Simulation summary

HSE predicts that a neutral V_Ge center (4-fold site) in La2NbIr4Ge3 (space group No. 115) (30 atoms per supercell) has an electronic DOS in a window of about ±0.4 eV centered on the Fermi energy of 0.490 states/eV per atom.
GGA-PBEsol predicts that a thin film exposing the (110) face of AuAg6Zn2 (about 11 Å thick, orientation given in the ordered crystal's axes, with copper in place of the outermost silver) has a nearest-neighbor distance averaged over all atoms of 2.601 Å, an out-of-plane distance between the outermost atoms of 9.955 Å and a nearest-neighbor distance between a substituted site and the rest of the film of 2.448 Å.